Computed values

HSE06 gives Si-O• near SiO2/Si(001) (model 2) (3.8 Å from interface 2 on the amorphous SiO2 side) (remark: one site in one model; one charge is only metastable; its depth differs with its charge; this method missed its lab check) an ε(0/-1) − E_VBM, Si of -0.39 eV, a thermodynamic transition level (0/-1), energy below the conduction band minimum of Si of 1.51 eV, a Fermi level above the amorphous SiO2 VBM at which charge states 0 and -1 have equal formation energy of 3.34 eV and an E_CBM(a-SiO2) − ε(0/-1) of 4.13 eV.